Simulation summary

CSi3 (P-4m2) (under +1.2% of biaxial strain in the (001) plane) was studied in DFT-PBEsol, where its lattice constant a equals 3.454 Å and its lattice constant c equals 4.970 Å.
Within DFT (LDA), Al5CuMo2 (P4/mmm) is found to have an average DOS within approximately ±0.4 eV of the Fermi level of 0.190 states/eV per atom.
The (110) surface of Li2LuIn (Fm-3m) (9.6 Å film) was studied in DFT-PBE, where its workfunction equals 3.20 eV.
The (010) surface of RhPbBi (Ima2) (13.4 Å film) was studied in PET-OMAD-S (machine-learned potential), where its surface energy equals 0.49 J m⁻².
the IrO4W (001) surface (P21/c) (5.2 Å film) was studied in DFT (r2SCAN), where its workfunction equals 5.96 eV.
Within DFT-PBEsol, substitutional Pb on the Li site (Pb_{Li}) in HLiS (Ama2) (1 in 16) is found to have a cell spin magnetic moment of 1 μB and a maximum local spin moment of 0.179 μB.
A neutral missing In atom (v_{In}) in ordered Ga0.25In0.75N (P-43m) (32-atom cell, from the pure elements) was studied in DFT-PBEsol (remark: doubtful: it includes the strain energy of another functional's geometry), where its ΔEf equals 6.03 eV.
Within DFT (LDA), MoO4Si (Cmmm) is found to have an average DOS within approximately ±0.2 eV of the Fermi level of 0.343 states/eV per atom.